Calculated properties

| compound | system | theory | remark | ΔE_bulk of the parent phase relative to the m-phase (P21/c) [meV per cation] |
|---|---|---|---|---|
| unsupported (010) nanosheet comprising 5 cationic layers of orthorhombic Pbcn-ZrO2 | indexed on a 5.0 × 5.6 × 5.2 Å cell, bare | r²SCAN on r²SCAN+rVV10 geometries | not checked against measurements | 125.9 |
| free-standing (100) slab of tetragonal (P42/nmc) HfO2 with 8 cation layers | indexed on a 3.6 × 3.6 × 5.2 Å cell, with 1 × (O replaced by 2 Cl) on each face per 37 Å² cell | one-shot HSE06 on r²SCAN+rVV10 orbitals and geometries | not checked against measurements | 155.5 |